First-principles data

formula	symmetry	system	method	result
YGa4Al	Pmma	-	r2SCAN	per-atom electron population of the occupied Y(4d) states 2.4; yttrium 4d band centre (filled states only, Fermi level at zero) -2.61 eV; per-atom electron population of the occupied Ga(4s) states 1.1; gallium 4s band centre (filled states only, Fermi level at zero) -5.90 eV; per-atom electron population of the occupied Ga(4p) states 1.9; gallium 4p band centre (filled states only, Fermi level at zero) -3.56 eV
Zr2Zn3Ga3	Pmmm	-	r2SCAN	color coordinate L* 77; a* coordinate in CIELAB color space -3; yellowness (b*) -4; chroma C* 4
Y3Zn9Sn2	Immm	-	r2SCAN	σ_abs/V for a small spherical nanoparticle in water at λ = 400–700 nm 14 μm²/μm³; σ_abs/V for a small spherical nanoparticle in water at λ = 700–1350 nm 4.4 μm²/μm³
FeIrZn	Imm2	-	r2SCAN	interband contribution to ε_2 at 0.5 eV 32; interband contribution to ε_2 at 0.75 eV 44; interband contribution to ε_2 at 1 eV 31; interband contribution to ε_2 at 1.25 eV 28; interband contribution to ε_2 at 1.5 eV 23; interband contribution to ε_2 at 2 eV 22
C22H24N4O4Zn	P-1	-	r2SCAN+rVV10	per-atom electron population of the occupied C(2p) states 2.7; centroid of the occupied C 2p PDOS (E_VBM = 0) -5.26 eV; per-atom electron population of the occupied O(2p) states 4.7; centroid of the occupied O 2p PDOS (E_VBM = 0) -3.59 eV
V2Ru3Si2	R3m	-	r2SCAN	mean atoms-in-molecules (AIM) charge on V 1.22 e; mean atoms-in-molecules (AIM) charge on Ru -0.97 e; mean atoms-in-molecules (AIM) charge on Si 0.24 e
ordered BaIrSn0.5Si0.5	P4mm	119Sn Mössbauer parameters	r2SCAN+rVV10	tin isomer shift referenced to SnO2 or CaSnO3 1.80 mm/s; Sn quadrupole splitting 0.39 mm/s; principal EFG component V_zz at the Sn site -4.65 ×10²¹ V/m²; (V_xx − V_yy)/V_zz at the Sn site 0.00
EuGdH4	P4/mmm	-	r2SCAN	interband contribution to ε_2 at 3 eV 2.3; interband contribution to ε_2 at 5 eV 3.8